| compound | space group | method | result | experiment |
|---|---|---|---|---|
| Ca₂STe₂Zn | Cmc2₁ | HSE06 | theoretical band gap 2.69 eV | - |
| tantalum monoboride | Cmcm | the Boltzmann equation for a metal (on r2SCAN's electron-phonon coupling, with PBEsol's spin-orbit correction) | conduction-electron mean free path at 300 K calculated with r2SCAN plus any correction for spin-orbit interaction 16.5 nm; resistivity due to electron-phonon scattering at 300 K 11.14 μΩ-cm; r2SCAN square-wire resistivity ρ (w = 8 nm, T = 300 K, any SOC correction included) 26.0 μΩ-cm; Drude relaxation time at 300 K (r2SCAN, with any spin-orbit correction) 21.0 fs; r2SCAN electrical resistivity anisotropy ratio (max/min, including any SOC correction) 1.48; minimum over directions of the phonon-limited resistivity ρ at 300 K (r2SCAN, with SOC correction if any) 9.93 μΩ-cm | resistivity 100 μΩ cm (rhombic) |
| TiTa3B8 | P6/mmm | r2SCAN, Reuss's bound at 300 K | Reuss bulk modulus KR at 300 K (r2SCAN) 287.2 GPa | - |
| Sr5Ta2O10 | Cmc21 | r2SCANh | theoretical band gap 4.51 eV | - |
| GaO₆Y₃ | Cmc2₁ | PBE0, of the electrons alone, at long wavelengths | optical anisotropy Δn 0.036; refractive index 1.907 | - |
| Cu₁₁O₂₆Ta₆ | P1̄ | r2SCAN+U | V/N 11.9 Å^3/atom | - |
| BaCaCrF₇ | P2₁/c | Boltzmann equation in the hybrid HSE06 | coherence (tunnelling) conductivity normalised to total κL at 300 K (HSE06 + BTE) 48.00 %; HSE06-BTE average phonon linewidth normalized by frequency at 300 K 5.20 % | - |
| AlHf₄Os₅ | P4/mmm | r2SCAN | shear modulus 125 GPa; Young's modulus 319 GPa | - |